crystal	symmetry	case	theory	remark	isotropic ⁶⁹Ga hyperfine coupling a [MHz]	axial ⁶⁹Ga hyperfine coupling b (A∥ = a + 2b) [MHz]
wurtzite GaN	P63mc	Mg on Ga's site next to Mn on Ga's site, charge -1, spin 2, about Cs symmetry, nucleus: Ga with 4 N at 1.92 to 1.95 Å, 3.21 Å from the atom with the most spin, mean of 2 alike	HSE	the isotropic part lacks core polarization	13.0	0.91